Computed values

When orthorhombic Al4AuCa2Pt5 (Cmmm, #65) (uniaxial strain ∥ [001]: +1.5%, transverse dimensions constant) is calculated with DFT-PBEsol (remark: doubtful), the mean density of states in a window of roughly ±0.4 eV centred on EF is 0.321 states/eV per atom and the E_strain is 3.414 meV per atom.

When tetragonal In2Ir (P4/mmm, #123) is calculated with LAK, the ΔHf is -0.24 eV/atom.

When tetragonal CuNb7 (P4/mmm, #123) is calculated with MACE-MPA-0 (machine-learned potential), the minimum optical phonon frequency ω_min at the Γ point (imaginary modes negative) is 111.6 1/cm.

We ran MACE-MPA-0 (machine-learned potential) on tetragonal AuCuHg2 (P4/mmm, #123) (remark: doubtful: the cell and its end members may not have kept one structure) and found that its ΔE_mix vs. Pm-3m Au3Cu and Pm-3m Hg3Cu is 5.799 meV per atom.

We ran DFT (LDA) on tetragonal Ca2GaSr (P4mm, #99) and found that its ΔHf is -0.22 eV/atom.

We ran PET-OMAD-S+D3(BJ) (machine-learned potential) on Li2CdSiTe4 (I-42m) and found that its minimum optical phonon frequency ω_min at the Γ point (imaginary modes negative) is 34.38 1/cm.

When KHBr2 (R-3m) is calculated with DFT-r2SCAN (remark: doubtful: two programs disagree under PBEsol; without LO-TO splitting), the highest optical phonon frequency at Γ is 836 1/cm.

We ran DFT-r2SCAN on monoclinic Cd2HgMgSSe3 (Pm, #6) and found that its V/N is 27.4 A^3/atom.

We ran DFT-PBEsol on orthorhombic F4FeLi (Cmmm, #65) (remark: doubtful: the result may have an error that comes from the set-up or the analysis) and found that its largest atomic spin magnetic moment is 3.913 μB.

When tetragonal SbTaY (P4/nmm, #129) (constrained to the YHfSb lattice) is calculated with DFT-PBEsol, the mean density of states in a window of roughly ±0.2 eV centred on EF is 0.649 states/eV per atom, the direction-averaged Drude plasma frequency is 3.407 eV, the intraband plasma frequency ωp (E ∥ ab) is 3.745 eV, the free-carrier plasma energy in the c direction is 2.606 eV, the (ρλ)_avg over directions is 19.51 10⁻¹⁶ Ω m² and the in-plane ρ0 × λ (⊥ c) is 16.22 10⁻¹⁶ Ω m².

We ran PET-OMAD-S (machine-learned potential) on hcp metallic silver (remark: without LO-TO splitting) and found that its highest optical phonon frequency at Γ is 171 1/cm.

When tetragonal Ge2Si (I4/mcm, #140) is calculated with DFT-PBEsol, the mean density of states in a window of roughly ±0.2 eV centred on EF is 0.398 states/eV per atom.

We ran SOGGA on Ba4As2HBr (R-3m) (remark: doubtful) and found that its average electronic part of the relative permittivity is 6.827 and its n∞ (orientational average) is 2.613.

We ran PBE0-1/3 on Ga2PAs (P3m1) (+2.25% shear strain between [11-20] and [1-100]) and found that its calculated direct gap Eg,dir is 2.674 eV. In the lab, GaP0.5As0.5 (alloy, F-43m) shows a smallest direct gap of 2.04 eV (polycrystal, 1e+17 carriers per cm³, 300 K, electroreflectance).

When Ba2AlVO6 (Fm-3m) is calculated with AM05, the calculated band gap is 1.37 eV.

We ran AFQMC on trigonal GeH6K2 (P-3m1, #164) and found that its cohesive energy is 2.242 eV/atom.